Calculated properties

We ran r²SCAN+rVV10 on the reaction Zn-O + CH3OH → Zn-OCH3 + H-O of one molecule with one Zn-O bond in InGaZnO$_4$ in non-crystalline form (product, at a typical 1.99 Å Zn–O bond, attacked Zn bonded to 5 O, leaving O to 3 Zn and 1 Ga at 101°, 105° and 132° to the bond) (remark: a learned potential made the glass; other bonds change too) and found that its Bader charge on the attacked Zn atom is 1.31 e, its q$_{Bader}$(leaving O) is -1.26 e, its QTAIM charge of the molecule's O atom is -1.20 e and its Bader charge on the transferred H atom is 0.63 e.
We ran r²SCAN+rVV10 on the reaction Zn-O + CH3OH → Zn-OCH3 + H-O of one molecule with one Zn-O bond in amorphous Zn2SiO4 (at one 2.01 Å bond picked as typical, with the attacked Zn bonded to 4 O, and the leaving O to 1 Si and 3 Zn at angles of 95°, 123° and 135° to the bond, at the transition state) (remark: a learned potential made the glass; other bonds change too) and found that its Bader charge on the attacked Zn atom is 1.32 e, its q$_{Bader}$(leaving O) is -1.48 e, its QTAIM charge of the molecule's O atom is -1.21 e and its Bader charge on the transferred H atom is 0.63 e.